Calculated properties

DFT-r2SCAN run on V2WRu (P4/mmm) finished: ρλ product along the least favorable axis = 13.8 ×10⁻¹⁶ Ω m²
DFT-r2SCAN run on Mo2 Pd1 Ti3 (P4/mmm) finished: ρλ product along the least favorable axis = 14.2 ×10⁻¹⁶ Ω m²
DFT-r2SCAN run on Al3 Rh1 Ti12 (P4/mmm) finished: ρλ product along the least favorable axis = 32.4 ×10⁻¹⁶ Ω m²
DFT-r2SCAN run on Al2 Pt3 Ta1 (P4/mmm) finished: ρλ product along the least favorable axis = 11.6 ×10⁻¹⁶ Ω m²
DFT-r2SCAN run on Y5PtIn4 (P4/mmm) finished: ρλ product along the least favorable axis = 27.1 ×10⁻¹⁶ Ω m², charge-current spin polarization Pj = -1 %
DFT-r2SCAN run on O1 Si1 Zr3 (Cmcm) finished: ρλ product along the least favorable axis = 54.2 ×10⁻¹⁶ Ω m²
DFT-r2SCAN run on Y2CrPt3Si4 (P-4m2) finished: ρλ product along the least favorable axis = 221 ×10⁻¹⁶ Ω m²
DFT-r2SCAN run on Cu1 La1 Mg1 Si2 (I-4m2) finished: ρλ product along the least favorable axis = 29.6 ×10⁻¹⁶ Ω m²
DFT-r2SCAN run on ZrV2Fe9 (R-3m) finished: ρλ product along the least favorable axis = 24.0 ×10⁻¹⁶ Ω m², charge-current spin polarization Pj = 65 %
DFT-r2SCAN run on Co1 Fe3 (Cmcm) finished: ρλ product along the least favorable axis = 12.8 ×10⁻¹⁶ Ω m², charge-current spin polarization Pj = 73 %
r2SCAN+rVV10 run on Sr2PtGa (R3m) finished: ρλ product along the least favorable axis = 19.1 ×10⁻¹⁶ Ω m²
DFT-r2SCAN run on Au2 Pd4 Ti1 (C2/m) finished: ρλ product along the least favorable axis = 16.7 ×10⁻¹⁶ Ω m²
r2SCAN+U run on Cr2 Cu1 O8 W1 (Cmmm) finished: ρλ product along the least favorable axis = 241 ×10⁻¹⁶ Ω m², charge-current spin polarization Pj = 100 %
DFT-r2SCAN run on As1 Ge3 La2 Ni4 (P4mm) finished: ρλ product along the least favorable axis = 14.3 ×10⁻¹⁶ Ω m²
DFT-r2SCAN run on Cu2In3Ga9 (Immm) finished: ρλ product along the least favorable axis = 13.3 ×10⁻¹⁶ Ω m²
DFT-r2SCAN run on Ag2 Al7 Sc3 (R-3m) finished: ρλ product along the least favorable axis = 22.6 ×10⁻¹⁶ Ω m²
DFT-r2SCAN run on Ag3 Ca2 Ga4 Mg1 (P-4m2) finished: ρλ product along the least favorable axis = 15.6 ×10⁻¹⁶ Ω m²
DFT-r2SCAN run on YAgIn6 (Cmmm) finished: ρλ product along the least favorable axis = 15.5 ×10⁻¹⁶ Ω m²
DFT-r2SCAN run on Mn1 Ni1 Pd2 (P4/mmm) finished: ρλ product along the least favorable axis = 9.00 ×10⁻¹⁶ Ω m², charge-current spin polarization Pj = 38 %
DFT-r2SCAN run on Pt2 Zn3 (C2/m) finished: ρλ product along the least favorable axis = 12.2 ×10⁻¹⁶ Ω m²
r2SCAN+rVV10 run on Mg1 Pt1 Te2 (Immm) finished: ρλ product along the least favorable axis = 183 ×10⁻¹⁶ Ω m²
DFT-r2SCAN run on C3 Ge3 Ti2 V4 (C2/c) finished: ρλ product along the least favorable axis = 29.5 ×10⁻¹⁶ Ω m²
DFT-r2SCAN run on Bi1 Pd2 Sn1 (Pmmn) finished: ρλ product along the least favorable axis = 14.1 ×10⁻¹⁶ Ω m²
DFT-r2SCAN run on Ag1 Al6 Cu5 (P2/m) finished: ρλ product along the least favorable axis = 16.8 ×10⁻¹⁶ Ω m²